Simulation summary

[LDA] triclinic Hf2VS3Se3 (P1), neutral point defect v_Se (site 2 of 3), calculated in a cell of 36 atoms: density of states within about 0.4 eV of the Fermi level = 0.384 states/eV per atom, spin polarisation near the Fermi level = 60.35 %, net spin moment of the cell = 5.962 μB, largest spin moment on one atom = 1.510 μB
[LDA] tetragonal Ti3Sn (I4/mmm): theoretical band gap = 0.00 eV
[AM05] tetragonal In4GaAs2Sb3(100) (I-4m2), thickness t = 6.7 Å (remark: doubtful: it includes the strain energy of another functional's geometry): surface energy = 0.46 J/m²
[optPBE-vdW] bixbyite gadolinium(III) oxide: largest spin moment on one atom = 6.765 μB
[AM05] LaY5As3P3 (Cm) (remark: doubtful: it includes the strain energy of another functional's geometry): formation energy = -1.56 eV per atom
[r²SCAN+D3(BJ)] trigonal ZrSn2Se6 (P-31m), sheet, 2L: electron affinity = 5.74 eV
[r²SCAN] monoclinic Hf2TiPt2Ni2As4 (Pm): lattice constant a = 6.411 Å, lattice constant b = 3.828 Å, lattice constant c = 7.389 Å
[HSE06+D3(BJ)] orthorhombic InSbTe3 (Pnma), sheet, 3L: electron effective mass = 0.34 electron masses